| crystal | space group | system | method | result | observed |
|---|---|---|---|---|---|
| TlCaSbBr$_{2}$Cl$_{4}$ | C2 | -3% uniaxial strain along [001] | r2SCAN | min. optical phonon freq. at Γ (imag. as negative) 16.46 cm-1; average ε$_{∞}$ 3.580; polarization-averaged long-wavelength refractive index 1.892 | - |
| wurtzite SiC | - | +2.4% uniaxial strain along [1-100] | r2SCAN | lattice parameter a 3.127 Å; cell length c 5.039 Å; crystal density 3.166 g/cc; average distance from each atom to its closest neighbor 1.891 Å; shortest Si–neighbor distance in the first coordination shell 1.891 Å; largest Si–ligand distance in the first coordination shell 1.909 Å | unstrained SiC (2H wurtzite, P63mc): density = 3.2 g/cm³ (single crystal, X-ray density, X-ray diffraction); unstrained SiC (2H, P63mc): a = 3.081, c = 5.037 Å (300 K) |